Computed values

HSEsol predicts that Br_{I} in a sheet of NbO2I (25% Br substitution) (remark: doubtful) has an electron affinity of 4.73 eV.
r²SCAN predicts that the (110) surface plane of ordered PbS0.5Se0.5 (No. 141) (d_slab = 4.2 Å) has an electron affinity of 3.02 eV.
r2SCAN+rVV10 predicts that a free-standing 2D crystal of In3GaTeSe3 (No. 6) (1-layer-thick film) (remark: doubtful) has an electron affinity of 3.87 eV.
HSE06 predicts that the (100) surface plane of Rb2NiAs2 (No. 63) (d_slab = 6.8 Å) has an electron affinity of 1.14 eV.
r²SCAN predicts that the (11-20) surface of CsFeGaF6 (P312) (8.1 Å film) has an electron affinity of 3.32 eV.
r2SCAN+rVV10 predicts that the (001) surface plane of Ra2ZrO4 (No. 139) (d_slab = 13.8 Å) has an electron affinity of 0.67 eV.
r²SCAN predicts that the (100) surface plane of Ba2SrCl6 (No. 71) (d_slab = 10.1 Å) has an electron affinity of 1.03 eV.
HISS predicts that the (010) surface of CaHOF (Pmn21) (11.1 Å film) has an electron affinity of 1.11 eV.
rVV10 gives a sheet of MoSeTe (Pnnm) (2 layers) an electron affinity of 4.04 eV.
r2SCAN+D4 gives the (11-20) surface of GaB2P2Sb (P3m1) (3.6 Å film) an electron affinity of 3.98 eV.
WC gives the (010) surface plane of CaV2O6 (calcium metavanadate) (No. 15) (d_slab = 9.8 Å) an electron affinity of 4.44 eV.
PBEsol gives the (001) surface plane of perovskite scandium chromite (d_slab = 5.0 Å) (remark: not the ground state) an electron affinity of 3.79 eV.
LDA gives a free-standing 2D crystal of SnZnS2 (No. 8) (2-layer slab) (remark: doubtful) an electron affinity of 4.46 eV.
r2SCAN+D3(BJ)-ATM gives the (010) surface of YHOS (P21/m) (9.7 Å film) an electron affinity of 1.90 eV.
HISS predicts that the (100) surface plane of TiMoVO6 (No. 102) (d_slab = 9.4 Å) (remark: doubtful: this k-mesh is coarse for a metal) has an electron affinity of 5.41 eV.
mBEEF predicts that the (010) surface plane of AgInTiS3 (No. 63) (d_slab = 22.7 Å) has an electron affinity of 4.43 eV.